Calculated properties

β-phase Si3N4 (0001) surface with areal densities of 6.0 NH2/nm² and 6.0 NH/nm², band of the antisymmetric N-H stretch of NH2 bonded to Si (one mode per cell) at the reacting site before the step N-H* + N-HfCl3* → (N)2HfCl2* + HCl (earlier: HfCl4 binds at N-H and loses Cl as HCl), simulation cell of 1.5 nm² | rev-vdW-DF2 (remark: not checked against measurements) | infrared intensity per cell for polarization perpendicular to the surface 1.3 km/mol
bare β-Ga2O3(010), reaction H2 → H* + H* (dissociative adsorption), surface supercell of 1.37 nm² | r2SCAN+rVV10 (remark: not checked against measurements) | adsorption energy of the reactant before it reacts (negative values mean binding) -0.26 eV | reaction energy at the most stable site found, from separated reactants to product -1.58 eV
indium gallium oxide (amorphous, 2 In per 1 Ga), O atom (bonded to 2 In and 1 Ga; 3.38 Å from the defect) at an O vacancy with one H 2.8 Å away (charge -1; as H on metal; the missing O was bonded to 2 In and 2 Ga; the metals nearest to the vacant site are In at 1.8 Å, Ga at 1.9 Å, In at 2.2 Å, Ga at 2.5 Å and Ga at 3.6 Å) | DFT-r2SCAN (remark: not checked against measurements; a learned potential made the glass; metals trap two of the electrons, and in HSE06 such forms are almost never as stable as charge +1; includes a lasting rearrangement of the glass; without the cell's charged background, about 0.2 eV higher per unit of positive charge; with the core hole its sign may differ) | initial-state O 1s core-level shift (CLS) from the mean O binding energy in the defect-free film -0.31 eV | initial-state O 1s core-level binding energy shift relative to the same atom in the defect-free structure -0.06 eV
amorphous In-Ga-Zn-O (In:Ga:Zn = 3:1:1), O atom (bonded to 1 In, 1 Ga and 1 Zn; 3.70 Å from the defect) at an O vacancy with one H 2.9 Å away (charge -1; as H on metal; the missing O was bonded to 2 In, 1 Ga and 1 Zn; the metals nearest to the vacant site are Ga at 1.4 Å, In at 2.0 Å, In at 2.2 Å, Zn at 2.4 Å and Ga at 3.2 Å) | DFT-r2SCAN (remark: not checked against measurements; a learned potential made the glass; the structure isn't a minimum in HSE06; it may ionize in a larger cell; metals trap two of the electrons, and in HSE06 such forms are almost never as stable as charge +1; without the cell's charged background, about 0.2 eV higher per unit of positive charge; with the core hole its sign may differ) | initial-state O 1s core-level shift (CLS) from the mean O binding energy in the defect-free film -0.20 eV | initial-state O 1s core-level binding energy shift relative to the same atom in the defect-free structure -0.02 eV
Al(C2H5)3I* dissociating to Al(C2H5)2I* + C2H5* on Al/Cu-terminated η2 CuAl(001) in the b < c < a axis convention | harmonic transition-state theory on r2SCAN+rVV10//rev-vdW-DF2 (remark: the same calculation in rev-vdW-DF2 missed its lab check on barriers) | log10 of the rate constant of the forward reaction in s⁻¹ at 200 °C 8.1 | log10 of the rate constant of the forward reaction in s⁻¹ at 300 °C 9.1 | log10 of the rate constant of the forward reaction in s⁻¹ at 400 °C 9.7 | base-10 logarithm of the per-site reverse rate constant in s⁻¹ at 300 °C and unit coverages 2.1
cyclo[CH(SiI)CHCHCHCH]* → cyclo[CH(Si)CHCHCHCH]* + I* on the Si/Ti-terminated C54-TiSi2(131) surface (axes a < b < c) | r2SCAN+rVV10//rev-vdW-DF2 (remark: not checked against measurements) | reaction energy for separately adsorbed reactants and products -0.89 eV
pristine Ir(111), band of the symmetric C-H stretch of CH3 bonded to C (the higher in wavenumber of 2 such; one mode per cell) at the reacting site before the step ZnEt* → Zn* + Et* (earlier: ZnEt2 dissociates at its bond to Et), simulation cell of 1.0 nm² | r2SCAN+rVV10 (remark: noisy force constants) | longitudinal interatomic force constant (Cartesian IFC) of the bond 28.8 eV/Å²
gaseous WO2(OtBu)2, name: bis(tert-butoxo)dioxotungsten | ωB97M-V//ωB97X-D3(BJ) (remark: not checked against measurements) | VIE 10.34 eV | AIE 9.61 eV | adiabatic electron affinity 0.86 eV | E(neutral) − E(anion) at the anion's equilibrium geometry 2.03 eV
CoSi2 (space group Fm-3m), dissolved Rh, rich limits set by the pure elements or spontaneous vacancies, ignoring other compounds | PBEsol on r2SCAN geometries (remark: the same calculation in r2SCAN missed its lab check; this route is in doubt) | activation energy for Co-vacancy-mediated diffusion at equilibrium under Co-rich conditions, referenced to the most stable site 5.64 eV | activation energy for Si-vacancy-mediated diffusion at equilibrium under Co-rich conditions, referenced to the most stable site 3.92 eV | activation energy for Co-vacancy-mediated diffusion at equilibrium under Si-rich conditions, referenced to the most stable site 2.96 eV | activation energy for Si-vacancy-mediated diffusion at equilibrium under Si-rich conditions, referenced to the most stable site 6.45 eV
wurtzite AlN (space group P63mc), Y_Al–Hf_Al, charge 0, spin 1/2, about C1 symmetry, nucleus: Hf with 4 N at 2.02 to 2.10 Å, part of the defect and with the most spin | DD-PBE0 on HSE06 geometries (remark: hardly checked against measurements for such a metal; the orbital term is left out, and may be large; the isotropic part lacks core polarization) | ¹⁷⁷Hf Fermi contact hyperfine interaction 105 MHz | ¹⁷⁷Hf anisotropic hyperfine parameter b (A∥ = a + 2b) 25.3 MHz
distorted cubic TaN(100) without adsorbates, surface Ta atom (bonded to 5 N, and to Cl of the adsorbate; 0.5 Å below the adsorbate-free surface's top heavy atom) beside adsorbed atomic Cl, adsorbed at a surface density of 0.65 × 10¹⁴ per cm² | r2SCAN on r2SCAN+rVV10 geometries (remark: the thin slab distorts; the surface is metastable, as it has a lower form) | ground-state q_Bader(Ta) 1.99 e | Bader charge of Ta with the core hole (hole charge included) 1.48 e
F-43m GaP host with silicon incorporated at 3.12% of the phosphorus lattice positions (7.7×10²⁰ cm⁻³), periodic dopants in the neutral charge state, lattice vectors of the r2SCAN-relaxed undoped host, spin-orbit effects omitted | DFT-r2SCAN (remark: the same calculation in HSE06 missed its lab check) | m_opt (pristine host, rigid-band model, equal hole density) 0.456 m₀ | ħω_p (unscreened, undoped host in the RBA, equal hole density) 1.53 eV
amorphous In-Ga-Zn-O (In:Ga:Zn = 2:1:3), O atom (neighbours Ga at 1.87 Å (which has 4 O), Zn at 2.00 Å (4 O), Zn at 2.01 Å (4 O), In at 2.23 Å (3 O); 3.14 Å from the defect) at an O vacancy holding one H (charge -1; as H on metal; the missing O was bonded to 2 In and 2 Zn; nearest metals Zn at 1.8 Å, Zn at 1.9 Å, In at 2.4 Å, In at 3.1 Å and Zn at 3.5 Å) | DFT-r2SCAN (remark: such values missed their lab check; a learned potential made the glass; the structure isn't a minimum in HSE06; it may ionize in a larger cell; metals trap two of the electrons, and in HSE06 such forms are almost never as stable as charge +1) | ¹⁷O NMR quadrupolar coupling parameter C_Q -2.26 MHz | EFG tensor asymmetry 0.62
gallium zinc oxide (amorphous, 1 Ga per 5 Zn), O atom (bonded to 1 Ga and 2 Zn; 3.21 Å from the defect) at interstitial H (charge -1; as a hydroxyl; nearest metals Ga at 2.2 Å, Ga at 2.5 Å, Zn at 2.6 Å, Zn at 2.6 Å and Zn at 2.9 Å) | HSE06 on r2SCAN geometries (remark: such values missed their lab check; a learned potential made the glass; it may ionize in a larger cell; metals trap two of the electrons, and in HSE06 such forms are almost never as stable as charge +1) | ¹⁷O NMR quadrupolar coupling parameter C_Q 3.75 MHz
baddeleyite-type HfO2, Ti_Hf–Sn_Hf, charge -1, spin 1/2, about C1 symmetry, nucleus: Sn with 6 O at 2.02 to 2.20 Å, part of the defect, 3.18 Å from the atom with the most spin | DFT-HSE06 (remark: the isotropic part lacks core polarization) | A(¹¹⁹Sn) principal value (smallest in magnitude) -258 MHz | intermediate-magnitude principal value of the ¹¹⁹Sn hyperfine tensor -259 MHz | largest-magnitude principal value of the ¹¹⁹Sn hyperfine tensor -264 MHz
rs-Al0.75Sc0.25N with 8.33 cation% Zn and 8.33 cation% Hf, fully relaxed Al28Sc12Hf4Zn4N48 supercell, one special quasi-random structure | HSE06 on r2SCAN+rVV10 geometries (remark: this method missed its lab check) | calculated Eg (counting any defect levels) 1.80 eV
h-BN (space group P63/mmc), Be_B–Al_B, at the measured lattice, charge 0, spin 1/2, about C1 symmetry, nucleus: N with 1 B at 1.41 Å, 1 Be at 1.59 Å and 1 Al at 1.79 Å, with the most spin | DFT-HSE06 | p contribution to the site's PAW-sphere spin magnetisation 0.477 electrons
YSi (space group Cmcm), randomly distributed Y_Si substitutional defects, 6.2 defects per 100 lattice sites, i.e. 12% of the Si sublattice | DFT-PBEsol | rms displacement u_rms of atoms from their lattice sites 0.22 angstrom | largest eigenvalue of the strain tensor relative to the volume-matched perfect crystal, in any cell, accurate to within 2 points 2.5 %
amorphous In-Ga-Zn oxide (In:Ga:Zn = 3:1:2), O atom (bonded to 1 In, 1 Ga and 2 Zn; 3.87 Å from the defect) at interstitial H (charge -1; as H on metal; nearest metals Ga at 1.7 Å, In at 1.9 Å, In at 2.3 Å, Zn at 3.2 Å and Ga at 3.5 Å) | HSE06 on r2SCAN geometries (remark: such values missed their lab check; a learned potential made the glass; usually not the lowest form at this charge) | ¹⁷O NMR quadrupolar coupling parameter C_Q 2.20 MHz
gaseous InH2(SiMe3), name: dihydrido(trimethylsilyl)indium | binary-encounter-Bethe (BEB) theory on G0W0 levels//ωB97X-D3(BJ) (remark: not checked against measurements) | electron collisional ionisation rate coefficient in a Maxwellian plasma with kT_e = 2 eV 6.7e-16 m³/s | electron collisional ionisation rate coefficient in a Maxwellian plasma with kT_e = 3 eV 4.9e-15 m³/s | electron collisional ionisation rate coefficient in a Maxwellian plasma with kT_e = 5 eV 2.9e-14 m³/s | electron collisional ionisation rate coefficient in a Maxwellian plasma with kT_e = 10 eV 1.4e-13 m³/s
zinc-blende AlAs (space group F-43m), Va_As–Va_Al, charge 0, atom: As with 4 Al at 2.41 to 2.51 Å, 4.0 Å from the defect | PBEsol ΔSCF on r2SCAN geometries (remark: such values missed their lab check; one k-point can split like atoms by about 0.3 eV) | As 3d BE shift vs. pristine crystal 0.36 eV
reconstructed amorphous SiO2 with OH, plus 1.4 HCl per nm², recoil ejection of H2O from the surface, centre-of-mass kick of H2O away from the surface along its normal, not covalently bonded, O lying 2.30 Å below the highest atom, 1.45 nm² cell, 0 K | PBEsol on r2SCAN geometries (remark: not checked against measurements; a learned potential made the glass) | energy cost of removing a neutral H2O group with both fragment and surface held rigid 1.01 eV
indium zinc oxide (amorphous, 5 In per 1 Zn), In atom (bonded to 6 O at 2.11 to 2.49 Å), defect-free quenched configuration #5 | LAK on r2SCAN geometries (remark: such values missed their lab check, which had only other elements; a learned potential made the glass) | ¹¹⁵In nuclear quadrupole coupling constant (C_Q) 195 MHz
RhCl3* → RhCl2* + Cl* on Rh(111) precovered with 23.8 B/nm², A = 1.01 nm² | harmonic transition-state theory on rev-vdW-DF2 (remark: this method missed its lab check on clean surfaces' barriers; the surface itself rearranges; the layer rearranges into a lower form than its reference; an adsorbed state may be short-lived; it may split as it lands; the layer has a lower arrangement that the search missed; the saddle has no imaginary mode on a rigid slab; counts from the reactant's rearranged layer; the saddle is mainly another motion than the bond's breaking; may be too fast, as any rise to the separated fragments isn't counted) | log10 of the rate constant of the forward reaction in s⁻¹ at 200 °C 12.2 | log10 of the rate constant of the forward reaction in s⁻¹ at 300 °C 12.2 | log10 of the rate constant of the forward reaction in s⁻¹ at 400 °C 12.2